Computed values

compound; case; theory; result
layered hexagonal (held flat) Al0.67Sc0.33N with C on 4.17% of the anion sites and O on 4.17% of the anion sites; zero external stress, random alloy modelled by one Al32Sc16C2N44O2 SQS; r2SCAN+rVV10; "effective coordination number of O 3.7; mean interatomic distance from O to its bonded neighbors 2.018 Å; effective coordination number of C 4.8; mean interatomic distance from C to its bonded neighbors 2.024 Å"
La-V co-doped m-HfO2 (P21/c), 6.25 cat% La and 6.25 cat% V; zero external stress, random alloy modelled by one Hf28La2V2O64 SQS; r2SCAN+rVV10; "effective coordination number of O 3.1; mean interatomic distance from O to its bonded neighbors 2.093 Å"
Ba-Ta co-doped m-HfO2 (P21/c), 6.25 cat% Ba and 12.5 cat% Ta; zero external stress, random alloy modelled by one Hf26Ta4Ba2O64 SQS; r2SCAN+rVV10; "effective coordination number of O 3.1; mean interatomic distance from O to its bonded neighbors 2.106 Å"
P21/c-phase ZrO2 with 3.12% of cation sites Y, 3.12% of cation sites Gd and 1.56% of O sites vacant to compensate charge; zero external stress, random alloy modelled by one Zr30YGdO63 SQS; r2SCAN+rVV10; "effective coordination number of O 3.4; mean interatomic distance from O to its bonded neighbors 2.146 Å"